{"compound": "Cr₄FeMgO₈", "space_group": "Imm2", "system": "-0.75% uniaxial strain along [100]", "method": "PBE", "unit-cell edge length a [angstrom]": 5.926, "unit-cell parameter b [angstrom]": 5.990, "length of lattice vector c [angstrom]": 8.305, "density [g cm⁻³]": 4.688, "average distance from each atom to its closest neighbor [angstrom]": 1.983, "shortest Fe–neighbor distance in the first coordination shell [angstrom]": 1.971}
{"compound": "CuO", "space_group": "P6₃mc", "system": "at 2.5 GPa", "lab value": "CuO (tenorite, C2/c) at ambient pressure: density = 6.4 g/cm³", "method": "PBEsol", "density [g cm⁻³]": 6.115, "average distance from each atom to its closest neighbor [angstrom]": 1.883, "shortest interatomic distance involving Cu [angstrom]": 1.883}
{"compound": "fluorite-type NiSi₂", "method": "RPBE", "B0 [GPa]": 138}
{"compound": "Sc₃YLu₂O₉", "space_group": "P3m1", "method": "PBEsol", "mean atomic volume [Å^3/atom]": 11.8}